scheelite-type BaWO4 in I41/a, Cd substituting for W, 1 in 8 | r2SCAN meta-GGA | net μ_spin per cell: 4 Bohr magnetons | highest spin magnetic moment among all atomic sites: 0.860 Bohr magnetons